Computed values

ordered Ga3.5Al0.5N3As (space group #156), Zn substituting for Ga (Zn_Ga) (site 4 of 7), 1/21 substitution; MACE-MPA-0 (machine-learned potential); substitution energy E_sub: -0.2 eV
PdPtTi (space group #62); DFT (PBEsol); near-Fermi-level density of states (DOS, window half-width ≈ 0.4 eV): 0.625 states/eV per atom
Si5C (space group #8); DFT (PBEsol); near-Fermi-level density of states (DOS, window half-width ≈ 0.4 eV): 0.091 states/eV per atom
Rh4RuHf5 (space group #123); DFT-LDA (remark: doubtful: it includes the strain energy of another functional's geometry); heat of formation: -0.8 eV per atom
ordered In0.5Ga0.5P0.25As0.75 (space group #6), neutral As on the In site (As_In) (site 2 of 4), 32 atoms per supercell; r2SCAN meta-GGA; mean radial shift ⟨Δr⟩ of the defect's first neighbours (negative if inward): -0.013 Å; displacement d_max of the most displaced host atom: 0.068 Å
ZnBeS2, (11-20) slab, t_film ≈ 7 Å, surface ∥ parent {110}_cubic, outermost S → Se; DFT-LDA; electron affinity: 3.2 eV
Pt4Cu (space group I4/m), (110) surface, 4.3 Å film; r2SCAN meta-GGA; near-Fermi-level density of states (DOS, window half-width ≈ 0.2 eV): 1.551 states/eV per atom
TiHf2Se6 (space group #162), two-dimensional (2D) nanosheet, 2L; DFT-LDA; near-Fermi-level density of states (DOS, window half-width ≈ 0.2 eV): 0.183 states/eV per atom
Ba2Pd6AlSb (space group R-3m), (11-20) surface, 6.8 Å film; HISS (remark: doubtful: the cells may differ in a second way, such as a distortion that only some of them made, so their differences needn't come from the stated change); vacuum work function: 3.9 eV
W2Pt2AgAu (space group Imma); DFT (PBEsol); near-Fermi-level density of states (DOS, window half-width ≈ 0.4 eV): 0.418 states/eV per atom; energy of mixing ΔE_mix (reference states: WPtAg and WPtAu, both in space group P4/nmm): -12.74 meV/atom
Al5Ni2Co3 (space group #123), (101) surface plane, slab thickness = 11.1 Å; DFT (PBEsol); vacuum work function: 4.2 eV
ordered Au2Si0.5Ge0.5O3 (space group #1); M05; optical absorption threshold at 10 per micron: 4.649 eV; reflectance at 589 nm: 13.34 %; refractive index at 589 nm: 2.151; extinction coefficient κ (λ = 589 nm): 0.000; refractive index at 193 nm: 2.366; extinction coefficient κ (λ = 193 nm): 1.081
Ga3In3P2As4 (space group #1), S substituting for As (S_As) (site 3 of 4), 1/8 substitution; DFT-LDA (remark: doubtful: it includes the strain energy of another functional's geometry); substitution energy E_sub: -0.4 eV
PtIrLaSi2 (space group #129), (100) surface plane, slab thickness = 4.2 Å; r2SCAN meta-GGA; vacuum work function: 4.0 eV
ordered Cd0.75Zn0.25S0.25Se0.75 (space group #156), As substituting for Se (As_Se) (site 2 of 3), 1/12 substitution; HSE06 hybrid DFT; calculated energy gap between occupied and unoccupied states: 0.000 eV
ordered Ba0.5Ca0.5AuAs (space group #164), (11-20) surface plane, slab thickness = 8.9 Å; optB88-vdW (remark: doubtful); vacuum work function: 3.6 eV
ordered Ge0.25Si0.75 (space group #6), As substituting for Ge (As_Ge) (next to 4 Si), 1/8 substitution; DFT-LDA (remark: doubtful: it includes the strain energy of another functional's geometry); substitution energy E_sub: 0.3 eV
SiO2 (silicon dioxide) (space group #72); CAM-B3LYP; calculated maximum bandgap in the neighbourhood of the Fermi energy: 10.66 eV; calculated energy gap between occupied and unoccupied states: 10.66 eV [lab value: SiO2 (phase not stated): band gap 9.0 eV (indirect)]
SnGa2ZnN4 (space group #25), neutral N interstitial (N_i), supercell size: 32 atoms, reference: pure elements; optB88-vdW (remark: doubtful: it includes the strain energy of another functional's geometry); energy of formation: 3.7 eV
SnZrS4 (space group #11); r2SCAN+rVV10; calculated band-gap energy: 1.4 eV
Sn3ZnMgO8 (space group #8), neutral Zn on the Sn site (Zn_Sn) (site 2 of 2), 26 atoms per supercell; PBE0; calculated maximum bandgap in the neighbourhood of the Fermi energy: 2.300 eV; calculated energy gap between occupied and unoccupied states: 1.424 eV; net spin magnetisation per cell: 2 Bohr magnetons; maximum site-projected spin moment: 0.532 Bohr magnetons
YZnGa5 (space group P4/mmm), In substituting for Ga (11-fold site), 1 in 20; r2SCAN+SOC (remark: doubtful: it includes the strain energy of another functional's geometry); substitution energy E_sub: 0.1 eV
Al4GaPt (space group #141), (110) surface plane, slab thickness = 6.3 Å; TASK; vacuum work function: 4.5 eV
SnGeC8 (space group Cm); PET-MAD-S 1.6 (machine-learned potential); Debye temperature derived from elastic moduli: 966.0 K